{"formula": "gaseous La(OH)(OiPr)2", "case": "name: hydroxodiisopropoxolanthanum", "xc": "ωB97M-V without VV10//ωB97X-D3(BJ)", "remark": "not checked against measurements", "mean static electronic polarizability ⟨α⟩ [Å³]": 19.8}
{"formula": "gaseous As(NHMe)3", "case": "name: tris(methylamino)arsine", "xc": "ωB97M-V without VV10//ωB97X-D3(BJ)", "remark": "not checked against measurements", "mean static electronic polarizability ⟨α⟩ [Å³]": 14.5}
{"formula": "gaseous TiCl3(hfac)", "case": "name: trichloro(hexafluoroacetylacetonato)titanium", "xc": "ωB97M-V without VV10//ωB97X-D3(BJ)", "remark": "not checked against measurements", "mean static electronic polarizability ⟨α⟩ [Å³]": 23.2}